With PBEsol, we obtain for orthorhombic NaGeNO (Pca2_1, orthorhombic) (remark: doubtful) a hole effective mass (harmonic mean over directions) of 2.970 m_0.
Calculations on tetragonal Sr2ZrMnO6 (P4/mmm, tetragonal) with r²SCAN (remark: not the ground state; doubtful) yield a hole effective mass (harmonic mean over directions) of 1.334 m_0.
Calculations on Nb3N5 (Cmcm) (+3.6% uniaxial strain along [100], other dimensions held) with PBE yield a hole effective mass (harmonic mean over directions) of 0.627 m_0, a strain energy per atom of 16.43 meV/atom and an applied uniaxial stress (σ > 0 for tension) of 11.28 GPa.
With LDA, we obtain for moschelite (HgI) (I4/mmm) a hole effective mass (harmonic mean over directions) of 0.452 m_0.
Calculations on trigonal LaYIn2O6 (P3m1, trigonal) with WC yield a hole effective mass (harmonic mean over directions) of 6.055 m_0.
Calculations on hexagonal BaSr2Cl6 (P-6, hexagonal) (-3% equibiaxial strain in (0001)) with r²SCAN (remark: doubtful) yield a hole effective mass (harmonic mean over directions) of 1.336 m_0.
Calculations on Hf4SSe7 (Cm) (+2.4% biaxial strain in the (100) plane, other dimensions held) with PBE+D3(BJ) yield a hole effective mass (harmonic mean over directions) of 0.472 m_0, a strain energy per atom of 10.71 meV/atom and an average in-plane stress (tensile positive) of 3.202 GPa.
Calculations on B1 LiCl (+4.5% equibiaxial strain in (110)) with r²SCAN (remark: doubtful) yield a hole effective mass (harmonic mean over directions) of 1.171 m_0.